Computed values

| crystal | space group | functional | bulk modulus [GPa] |
|---|---|---|---|
| orthorhombic Sr₂Cu₃Zn | Fmmm, no. 69 | r2SCAN meta-GGA | 48 |